First-principles data

Calculations on CO on clean CoSi$_{2}$(111) with a Si-Co-Si trilayer termination (molecular adsorbate, areal density 0.91 nm⁻²) with RPBE yield a shortest C(adsorbate)-Co(surface) bond length of 1.76 Å.